Computed values

Mn2SiV in No. 216 was studied in RPA@PBEsol (remark: doubtful: it includes the strain energy of another functional's geometry), where its energy of mixing from Mn3Si and V3Si in the Fm-3m structure equals 132.3 meV/atom.